{"compound": "Mg2Nb3W5", "space_group": "Cmme, orthorhombic", "method": "DFT (r2SCAN)", "magnetic moment per atom [μ_B/atom]": 0.00}
{"compound": "RbK3Na2Al2H12", "space_group": "P4/nmm, tetragonal", "method": "DFT (r2SCAN)", "magnetic moment per atom [μ_B/atom]": 0.00}
{"compound": "CaCuZnMnSe4", "space_group": "Cm, monoclinic", "method": "DFT (r2SCAN)", "magnetic moment per atom [μ_B/atom]": 0.00}
{"compound": "BaCu3Ga5", "space_group": "Imm2", "method": "DFT (r2SCAN)", "magnetic moment per atom [μ_B/atom]": 0.00}
{"compound": "MnAu2", "space_group": "Cmcm, orthorhombic", "experiment": "MnAu2 (tetragonal, I4/mmm): saturation moment per atom = 1.16 μB (in a saturating field, field-induced ferromagnetic state, extrapolated to infinite field and 0 K, magnetization)", "method": "r²SCAN+rVV10", "magnetic moment per atom [μ_B/atom]": 0.00}
{"compound": "CoNiB", "space_group": "P4/mbm, tetragonal", "method": "DFT (r2SCAN)", "magnetic moment per atom [μ_B/atom]": 0.00}
{"compound": "Na6MgSi8", "space_group": "Pa-3, cubic", "method": "DFT (r2SCAN)", "magnetic moment per atom [μ_B/atom]": 0.00}
{"compound": "B4AsP3", "space_group": "P-43m, cubic", "method": "r²SCAN+rVV10", "magnetic moment per atom [μ_B/atom]": 0.00}
{"compound": "SrCa2LaNiFeNb2O12", "space_group": "Cc", "method": "DFT (r2SCAN)", "magnetic moment per atom [μ_B/atom]": 0.00}
{"compound": "Fe3Mo2F15", "space_group": "C2/m, monoclinic", "method": "r²SCAN+U", "remark": "the magnetic order is undecided", "magnetic moment per atom [μ_B/atom]": 0.00}
{"compound": "Ba3Mn2Ta2O12", "space_group": "Pn-3m, cubic", "method": "r²SCAN+U", "magnetic moment per atom [μ_B/atom]": 0.00}
{"compound": "Mg3Al2Si3O12", "space_group": "Ia-3d", "method": "DFT (r2SCAN)", "magnetic moment per atom [μ_B/atom]": 0.00}
{"compound": "HfTa3Sn4", "space_group": "Fmmm, orthorhombic", "method": "DFT (r2SCAN)", "magnetic moment per atom [μ_B/atom]": 0.00}
{"compound": "In2S", "space_group": "P63/mmc, hexagonal", "method": "r²SCAN+rVV10", "magnetic moment per atom [μ_B/atom]": 0.00}
{"compound": "Cd4TeSeS2", "space_group": "I-42m, tetragonal", "method": "r²SCAN+rVV10", "magnetic moment per atom [μ_B/atom]": 0.00}
{"compound": "Mn2SiO4", "space_group": "I-42d, tetragonal", "method": "r²SCAN+U", "magnetic moment per atom [μ_B/atom]": 0.00}
{"compound": "SrNi4Si", "space_group": "Pmma, orthorhombic", "method": "DFT (r2SCAN)", "magnetic moment per atom [μ_B/atom]": 0.00}
{"compound": "MgAl2S4", "space_group": "Pmn21, orthorhombic", "method": "DFT (r2SCAN)", "magnetic moment per atom [μ_B/atom]": 0.00}
{"compound": "Be2C", "space_group": "Fm-3m", "method": "DFT (r2SCAN)", "magnetic moment per atom [μ_B/atom]": 0.00}
{"compound": "YAs", "space_group": "F-43m, cubic", "method": "hybrid DFT (HSE06)", "magnetic moment per atom [μ_B/atom]": 0.00}
{"compound": "Co2NbIn", "space_group": "Fm-3m, cubic", "method": "DFT (r2SCAN)", "magnetic moment per atom [μ_B/atom]": 0.50}
{"compound": "Na3V5O12", "space_group": "P-1", "method": "r²SCAN+U", "magnetic moment per atom [μ_B/atom]": 0.20}
{"compound": "Nd2Pd3Sb4", "space_group": "P4mm, tetragonal", "method": "r²SCAN+rVV10", "remark": "4f moments left out", "magnetic moment per atom [μ_B/atom]": 0.00}
{"compound": "GeMoO4", "space_group": "Amm2", "method": "DFT (r2SCAN)", "magnetic moment per atom [μ_B/atom]": 0.00}